First-principles data

KOsOCl4 (C2/m), sheet, 1 layer; vdW-DF2 (remark: doubtful); magnetization M: 0.0 μB per atom
Au3 Ni4(100) (I4/mmm, #139), film thickness 6.9 Å; BEEF-vdW; magnetization M: 0.3 μB per atom